Computed values

Calculations on Sr2OTe(110) (Cmcm, no. 63) (12.2 Å film) with MS-B86bl yield a calculated band gap of 2.3 eV.